First-principles data

Within r2SCAN, the point defect v_H[0] (site 1 of 3) in KH3O2 (P21/c, monoclinic) (24-atom host supercell, chemical potentials taken from the elemental phases) is found to have a defect formation energy of 2.94 eV. A neutral Al-on-Si antisite in RuRhAlSi (F-43m) (32-atom cell, from the pure elements) was studied in HSE06 (remark: doubtful: it includes the strain energy of another functional's geometry), where its defect formation energy equals -1.45 eV. Within optB88-vdW, the point defect v_Bi[0] in Ba3ScBi2O9 (P-3m1, trigonal) (30-atom host supercell, chemical potentials taken from the elemental phases) (remark: doubtful: it includes the strain energy of another functional's geometry) is found to have a defect formation energy of 7.75 eV. Within SCAN, the point defect Bi_S[0] (site 2 of 3) in Bi3AsS3 (P21/m, monoclinic) (28-atom host supercell, chemical potentials taken from the elemental phases) (remark: doubtful: it includes the strain energy of another functional's geometry) is found to have a defect formation energy of 1.59 eV. The point defect v_Pd[0] in Sc4PdNi2Cu (R-3m, rhombohedral) (32-atom host supercell, chemical potentials taken from the elemental phases) was studied in OFR2 (remark: doubtful: it includes the strain energy of another functional's geometry), where its defect formation energy equals 2.22 eV. Within vdW-DF3-opt1, a neutral As vacancy (site 1 of 2) in Ga5As2Sb3 (Cm) (30-atom cell, from the pure elements) (remark: doubtful: it includes the strain energy of another functional's geometry) is found to have a defect formation energy of 2.66 eV. Within MS0, the point defect Zn_Cd[0] (site 2 of 4) in MgCd4Zn3O8 (P3m1, trigonal) (48-atom host supercell, chemical potentials taken from the elemental phases) (remark: doubtful: it includes the strain energy of another functional's geometry) is found to have a defect formation energy of -1.15 eV. The point defect Br_P[0] in Ca4PAsBr2 (P2/m, monoclinic) (32-atom host supercell, chemical potentials taken from the elemental phases) was studied in PBEsol, where its defect formation energy equals 0.40 eV.